Within r²SCAN ΔSCF on r²SCAN+rVV10 geometries, a surface Mo atom (bonded to 10 Mo, and to Mo and Cl of the adsorbate; level with the adsorbate-free surface's top heavy atom) beside intact adsorbed MoO2Cl2 on adsorbate-free Mo(110) (adsorbate coverage of 0.89 per nm²) (remark: its lab check passed, but had no case like this; partly dissociated, with a bond stretched by over 18%; at best metastable, as a reacted form is lower) is found to have a Mo 3d5/2 binding energy (referenced to the Fermi level, calibrated to one measured line) of 227.56 eV, a XPS chemical shift of Mo 3d5/2 from the substrate component of -0.34 eV, a Mo 3d5/2 core-level shift excluding final-state screening, relative to the same line of the substrate of -0.32 eV and a core-hole screening contribution to the Mo 3d5/2 BE shift relative to the substrate signal of -0.02 eV.